crystal & symmetry & method & density [g/cm³] & energy above competing phases [meV/atom] & cohesive energy [eV/atom] & states at Fermi level [per eV per atom] \\
\hline
orthorhombic LuFe & Cmcm, orthorhombic & r2SCAN & 9.58 & 116 & 4.43 & 0.76 \\